When CaCd3Ge4P8 in P-4 is calculated with r²SCAN, the net magnetization is 0.00 μB/atom.

We ran GGA-PBEsol on ε-Ag₃Sn and found that its average linear CTE at 300 K from full quasi-harmonic PBEsol calculations is 24.4 10⁻⁶/K and its fraction of the positive contribution to thermal expansion canceled by modes with negative Grüneisen parameters at 300 K (PBEsol) is 0.0 %. Measurements on it find a linear thermal expansion coefficient of 21 10⁻⁶/K (298 to 333 K).